At the r²SCAN ΔSCF level, an O vacancy complexed with an interstitial H atom in monoclinic HfO2 (charge +1, on the O site with 3 Hf at 2.04 to 2.14 Å, atom: O with 4 Hf at 2.13 to 2.30 Å, 2.4 Å from the defect) (remark: such values missed their lab check; the H fills the vacancy) shows an O 1s XPS chemical shift vs. the equivalent site in the defect-free crystal of 0.45 eV, an O 1s core-level binding energy shift relative to the average over O sites in the perfect crystal of 0.69 eV, an initial-state contribution to the O 1s core-level shift relative to the same site in the perfect crystal of 0.50 eV and a core-hole screening component of the oxygen 1s XPS chemical shift vs. the same crystallographic site in the defect-free crystal of -0.05 eV.
According to r²SCAN ΔSCF, Sb incorporated on the Al sublattice in α-Al2O3 (charge +2, atom: O with 3 Al at 1.89 to 2.06 Å and 1 Sb at 1.93 Å, 1.9 Å from the defect) (remark: such values missed their lab check) has an O 1s XPS chemical shift relative to the defect-free host of 1.70 eV, an O 1s BE shift due to initial-state effects, relative to the perfect lattice of 2.14 eV and a core-hole screening component of the oxygen 1s XPS chemical shift vs. the defect-free crystal of -0.44 eV.